{"formula": "F on O's site in a stack of amorphous HfO2 and amorphous SiO2 between TiN(001) electrodes with 1.7 more O per nm²", "case": "9.0 Å from the electrode's outer plane at interface 2 (with the amorphous SiO2) and 1.8 Å from the boundary between the oxides, in the amorphous SiO2, at a site bonded to 2 Si, 8.6×10¹³ per cm²", "xc": "HSE06", "remark": "one site in one model", "charge state of the defect when the electrode sets the Fermi level [e]": 1, "electrons donated by the defect to the electrode (Bader)": 0.47, "shortest bond length of the F atom, to Si [Å]": 1.630, "fluorine Bader charge [e]": -0.88}
{"formula": "H_i in a supercell of m-HfO2(010) between Mo(110) electrode slabs", "case": "in HfO2 (monoclinic), d = 7.6 Å from the outer electrode plane at interface 1, 9.4x10^13 cm^-2", "xc": "LAK", "remark": "one site in one model", "charge state of the defect when the electrode sets the Fermi level [e]": -1, "electrons donated by the defect to the electrode (Bader)": -0.26, "hydrogen Bader charge [e]": -0.56}